Computed values

Task: estimate the r2SCAN result for RbAgInF6 (space group C2).
Answer: density-of-states mass of conduction electrons 9.5 m_e, effective density of states in the conduction band at 300 K 7.3e+20 cm⁻³, energy of the next same-spin conduction band above the lowest conduction band 3.20 eV, separation between the spin-up and spin-down conduction band minima 3.12 eV, hole effective mass 15 m_e and effective hole mass for density of states calculations 9.7 m_e

Task: estimate the r2SCAN result for KLi3O2 (space group P21/c).
Answer: density-of-states mass of conduction electrons 0.60 m_e, effective density of states in the conduction band at 300 K 1.2e+19 cm⁻³, CB1–CB2 separation 1.48 eV, hole effective mass 5.2 m_e, effective hole mass for density of states calculations 6.5 m_e and effective density of states for holes at T = 300 K 4.2e+20 cm⁻³